Simulation summary

* Zr₃O₂ in R3̄c, (101̄1) surface plane, slab thickness = 13.8 Å: PBEsol calculated E_gap 0.00 eV
* Ba4CaTe5, (11-20) film, about 10 Å thick ({110} on the underlying cubic axes), with Pb for the outermost Ba: PBEsol E_vac − E_CBM 4.21 eV